First-principles data

compound  space group  case  theory  remark  ionization potential (IP) [eV]
Cs<sub>2</sub>Zn<sub>2</sub>STe<sub>2</sub>(010) surface  C2/m  11.0-Å-thick slab  r2SCAN+D4  -  4.57
TiIrO<sub>4</sub>(110) surface  I4<sub>1</sub>md  9.3-Å-thick slab  v2-sregTM  -  6.66
Zr2Se3Te  -  sheet  MS-B86bl  -  5.09
MgSn<sub>2</sub>Sb<sub>2</sub>(110) surface  Cmc2<sub>1</sub>  9.1-Å-thick slab  DFT-HSE06  doubtful: this k-mesh is coarse for a metal  4.25
perovskite SrHfS<sub>3</sub>(100) surface  Pnma  3.5-Å-thick slab  DFT-r2SCAN  -  5.33
NaGaAs(001) surface  C2/m  7.1-Å-thick slab  LAK  -  3.23
SnGeSiO<sub>6</sub>(11-20) surface  P312  9.6-Å-thick slab  DFT (LDA)  -  8.07
FeWO<sub>4</sub>Cl  P4/nmm  two-dimensional crystal, 1-layer-thick film  vdW-DF-cx  not the ground state  7.32
RhGaSe<sub>3</sub>  -  neutral vacancy on the rhodium sublattice in a sheet, 20 atoms per supercell  SCAN  -  5.66
GaAlNP(110) surface  Pmc2<sub>1</sub>  15.2-Å-thick slab  OFR2  -  5.15
PdS(101) surface  P4<sub>2</sub>/mmc  9.1-Å-thick slab  DFT (LDA)  -  5.78
TiSnPt<sub>2</sub>Se<sub>8</sub>  -  two-dimensional crystal  mBEEF  -  5.83
CdHg2Zn2S5  R3m  (11-20) surface, 4.0 Å film  HSEsol+SOC  -  6.42
BaS<sub>3</sub>(100) surface  Aea2  6.8-Å-thick slab  HISS  -  5.47
Cd<sub>2</sub>ZnTe<sub>3</sub>(010) surface  Cc  13.5-Å-thick slab  DFT-r2SCAN  -  5.51
LaCN<sub>2</sub>F  -  film, in (110) orientation,, thickness ≈ 13 Å, indices referred to the ordered cell  DFT-r2SCAN  -  5.52
HgGaTeI  -  two-dimensional crystal  DFT-r2SCAN  doubtful  5.71
alpha-Ga2O3  R-3c  (11-20) surface, 10.0 Å film  DFT (LDA)  -  7.44
MoSSe  Pmmn  two-dimensional crystal, 2-layer slab  rVV10  -  5.40
YAgS<sub>2</sub>(100) surface  P2/m  13.0-Å-thick slab  DFT (LDA)  -  5.31
ordered Cd<sub>0.2</sub>Hg<sub>0.6</sub>Zn<sub>0.2</sub>Te(100) surface  Imm2  4.5-Å-thick slab  HLE16  -  6.54
GeO<sub>2</sub>(110) surface  C2/m  11.3-Å-thick slab  DFT-r2SCAN  -  7.45
HfSHBr  -  sheet  LAK  doubtful  7.06
Mn<sub>2</sub>Ag<sub>2</sub>AlS<sub>6</sub>  -  film, in (010) orientation,, around 10 Å in thickness, indices relative to the ordered structure's axes, outermost S exchanged for Se  DFT-HSE06  doubtful: the cells may be in different spin or electronic states, so their differences needn't come from the stated change  6.26
CaTiO3  R-3  (10-11) surface, 4.4 Å film  DFT (LDA)  -  5.19
AgCd<sub>2</sub>AlSe<sub>4</sub>(100) surface  I-42m  6.0-Å-thick slab  DFT-r2SCAN  -  6.00
MgAg<sub>2</sub>GeO<sub>4</sub>(100) surface  I-4  5.0-Å-thick slab  DFT-PBEsol  -  5.55
In<sub>3</sub>GaNAs<sub>3</sub>(010) surface  Cm  8.1-Å-thick slab  DFT-r2SCAN  -  5.31
RbUAuTe<sub>3</sub>(110) surface  Cmcm  4.2-Å-thick slab  DFT-r2SCAN  -  4.51
MgPb<sub>3</sub>S<sub>3</sub>Se(010) surface  Cm  8.2-Å-thick slab  TASK  -  4.92
KAsSeO<sub>6</sub>(11-20) surface  P312  7.3-Å-thick slab  DFT-PBEsol  -  7.26
wurtzite-derived Mg2SbN3  Cmc21  (110) surface, 15.4 Å film  DFT-PBEsol  -  5.51